Computed values

Calculations on titanium orthosilicate [Cmmm] with DFT (PBEsol) yield an E_form of -2.93 eV atom⁻¹. Calculations on W2Mo2Se3Te5 [P3m1] with rSCAN (remark: doubtful: it includes the strain energy of another functional's geometry) yield an E_form of -0.35 eV atom⁻¹. With DFT (PBEsol), we obtain for ordered Sn₀.₅Ge₁.₅Pb₃ [I-4m2] an E_form of 0.28 eV atom⁻¹. With r2SCAN meta-GGA, we obtain for μ-Nb₆Ni₇ an E_form of -0.21 eV atom⁻¹. Calculations on Pb₅S₂Se₂Te [C2/m] with BLYP (remark: doubtful: it includes the strain energy of another functional's geometry) yield an E_form of -0.50 eV atom⁻¹. Calculations on NaBi₂ [Fd-3m] with DFT (PBEsol) (remark: doubtful) yield an E_form of -0.19 eV atom⁻¹. With PET-OMat-S (machine-learned potential), we obtain for WPdNi₂Ge₂ [P4mm] an E_form of -0.11 eV atom⁻¹. Calculations on In₃AsSb₂ [P-3m1] (P-3m1-type order, 17% pairs of dissimilar atoms) with DFT (PBEsol) yield an E_form of -0.01 eV atom⁻¹.